DFT results

Compound; Space group; Case; Functional; Remark; Result
corundum-type Ga₂O₃; -; -; AM05; -; mh* (harmonic average over directions) 1.363 mₑ
cubic WO₃; -; ε_[110] = -1%, uniaxial; PBE; doubtful; mh* (harmonic average over directions) 1.732 mₑ
Ti₂PbBaO₆; Pmm2; ε_biax = +3% in the (001) plane; PBEsol; -; "mh* (harmonic average over directions) 0.898 mₑ; total energy per atom referenced to zero strain 17.10 meV/atom; average of the two in-plane principal stresses (tension taken as positive) 7.336 GPa"
AlLaCaO₄; I4mm; -; PBEsol; -; "mh* (harmonic average over directions) 1.410 mₑ; Hill-averaged shear modulus GH 91.53 GPa; Hill Young's modulus EH 232.3 GPa; elastic constant C11 281.2 GPa; elastic constant C12 93.73 GPa"
Al₂PAs; Pm; -; PBEsol; -; "mh* (harmonic average over directions) 0.286 mₑ; Hill-averaged shear modulus GH 42.53 GPa; Hill Young's modulus EH 108.2 GPa; Hill-averaged Poisson ratio 0.272; theoretical Vickers hardness (Hv, empirical model) 6.421 GPa"
beta-Si₃N₄; -; ε_biax = -0.75% in the (0001) plane; GFN1-xTB (tight binding); -; "mh* (harmonic average over directions) 1.666 mₑ; total energy per atom referenced to zero strain 1.635 meV/atom; average of the two in-plane principal stresses (tension taken as positive) -3.111 GPa"
TiSiO₄; P-3m1; pressurized to 6 GPa; r2SCAN; -; mh* (harmonic average over directions) 1.125 mₑ
MnHfO3; R3c; +1.5% biaxial strain in the (0001) plane; PBE; doubtful; "mh* (harmonic average over directions) 3.697 mₑ; total energy per atom referenced to zero strain 4.731 meV/atom"
ScAlN2; P4/mmm; -1.5% biaxial strain in the (100) plane; r2SCAN; -; "mh* (harmonic average over directions) 0.321 mₑ; total energy per atom referenced to zero strain 8.243 meV/atom; average of the two in-plane principal stresses (tension taken as positive) -8.767 GPa"
SnZrBa₂O₆; P4/mmm; -; PBE; doubtful; mh* (harmonic average over directions) 1.394 mₑ
Zn₄Hg₃MgS₈; Pm; +2.25% [100] uniaxial strain, lateral dimensions fixed; PBEsol; -; "mh* (harmonic average over directions) 0.306 mₑ; total energy per atom referenced to zero strain 3.058 meV/atom; uniaxial stress (+ tensile, − compressive) 2.127 GPa"
SnPtS4; C2/m; +1.5% biaxial strain in the (001) plane; optB88-vdW; doubtful; mh* (harmonic average over directions) 0.596 mₑ